[HISS+SOC] hexagonal cadmium sulphide, under uniaxial strain of -2.25% in the [1-100] direction, other dimensions fixed: calculated energy band gap = 2.69 eV [measured: unstrained CdS (greenockite, P63mc): band gap = 2.4 eV]
[AM05] ordered Zr0.5Ti1.5N (space group No. 74), under an applied pressure of 8 GPa: calculated energy band gap = 0.00 eV